Q: What does DFT (r2SCAN) give for Ag4Pd7Ge6 (Im-3m)?
A: The calculated band gap is 0.0 eV.

Task: estimate the GW (G₀W₀@r²SCAN) result for Li2CN2 (I4/mmm).
Answer: calculated band gap 6.4 eV